DFT results

ordered Ga<sub>0.5</sub>Al<sub>0.5</sub>P in P3m1, Si<sub>Ga</sub>, 1 out of 9 by GGA-PBE => a-axis lattice constant 3.896 Å, c 6.324 Å, mean distance between the dopant and its 4 nearest neighbours 2.305 Å, atomic volume change ΔΩ/Ω<sub>0</sub> -0.390 %
HgZnS2 in P3m1, Ga substituting for Zn, 1 in 9 by r²SCAN => a-axis lattice constant 3.980 Å, c 6.681 Å, mean distance between the dopant and its 4 nearest neighbours 2.390 Å, atomic volume change ΔΩ/Ω<sub>0</sub> 1.169 %
Zr3MoN4 in P-6m2, Hf substituting for Zr (site 2 of 2), 1 in 12 by GGA-PBE => a-axis lattice constant 3.107 Å, c 11.06 Å, mean distance between the dopant and its 6 nearest neighbours 2.250 Å, atomic volume change ΔΩ/Ω<sub>0</sub> -0.246 %
1T-TiSe<sub>2</sub> by r2SCAN+D3(BJ) => a-axis lattice constant 3.536 Å, c 6.039 Å [measured: a = 3.548, c = 5.988 Å (trigonal C6, 298 K)]
MgCdZnO<sub>3</sub> in P3m1 by GGA-PBE => a-axis lattice constant 3.361 Å, c 8.411 Å, density ρ 5.047 g/cm³, mean NN distance 2.019 Å, minimum nearest-neighbour distance 1.968 Å
body-centered tetragonal In, Mg<sub>In</sub>, 1 out of 27 by r²SCAN (remark: doubtful: the k-mesh, or the interpolation on it, may be too coarse) => a-axis lattice constant 3.372 Å, c 4.579 Å
TaTi<sub>3</sub>Si<sub>4</sub> in Pmmm, W<sub>Ta</sub>, 1 out of 4 by GGA-PBEsol => a-axis lattice constant 3.541 Å, cell parameter along the b axis 4.319 Å, c 7.535 Å, mean distance between the dopant and its 12 nearest neighbours 2.736 Å, atomic volume change ΔΩ/Ω<sub>0</sub> -0.476 %
6H-SiC by r²SCAN => a-axis lattice constant 3.078 Å, c 15.10 Å [measured: a = 3.073, c = 15.118 Å (hexagonal)]